r2SCAN+rVV10 run on clean molybdenum (110) surface, reaction Hf(NMe2)4 → Hf(NMe2)3* + NMe2* (Hf(NMe2)4 = tetrakis(dimethylamido)hafnium) at a full inhibitor layer of butanethiol (bound by BuSH → C4H9S* + ½ H2; 5.9 per nm²), less one molecule per cell,, cell footprint 1.54 nm² (remark: not checked against measurements; a surface atom is drawn up, over an unknown barrier; from a constrained structure, not a true saddle) finished: E_TS relative to the separated reactants = 5.69 eV, transition-state energy relative to the adsorbed state = 6.27 eV, inhibitor-induced shift in transition-state energy (inhibited minus uninhibited surface, each at its best site) = 8.89 eV
PBEsol ΔSCF on r2SCAN+rVV10 geometries run on clean TiN(100) surface, Hf atom (bonded to 4 Cl, and to N of the surface) of intact adsorbed HfCl4, surface coverage 0.86 nm⁻² (remark: its lab check passed, but had no case like this; its calibration, in a metal, may not carry over; less sure for a transition metal in a compound) finished: Hf 4f7/2 core-level binding energy relative to E_F (calibrated against one experimental peak) = 15.74 eV
r2SCAN-D4//PBE0-D3(BJ) run on gas-phase reaction BH2(NEtMe) → BH3 + MeN=CHMe (remark: not checked against measurements) finished: 298 K reaction enthalpy = 241.0 kJ mol⁻¹
r2SCAN+rVV10 with HSE06 band edges + a hydrogenic model with r2SCAN's band mass run on 2H-tungsten(IV) selenide in P63/mmc, P at the Se position (P_Se), at the chemical-potential limit giving the lowest formation energy, Δμ(P) = -0.39 eV, Δμ(Se) = -0.68 eV (elemental references) (remark: not checked against measurements) finished: defect formation energy at the valence band maximum (q = 0) = 1.22 eV